First-principles data

[r²SCAN+rVV10] CaSO₄(001) deposited on YPO₄(100), lattice match 2: work of separation per unit area = 0.764 J/m², shortest interatomic distance across the interface = 2.35 angstrom, interfacial dipole = 0.119 eV